Computed values

According to DFT (PBEsol), ordered AgCdInTe0.5Se2.5 (space group P1, no. 1) has a bulk modulus of 51 GPa.